Calculations on SmYbSe3 (space group Cmcm) with r²SCAN+rVV10 yield an Yb-site m_spin magnitude (incl. SOC, excl. Sm 4f moments) of 0.53 Bohr magnetons.